| Crystal | Space group | Functional | Formation energy referenced to the Pnma phases of SrZrO₃ and BaZrO₃ [meV per atom] |
|---|---|---|---|
| ordered Ba₀.₂₅Sr₀.₇₅ZrO₃ | Pm | DFT-PBE | 7.515 |
| ordered Ba₀.₅Sr₀.₅ZrO₃ | Pmn2₁ | DFT-PBE | 12.53 |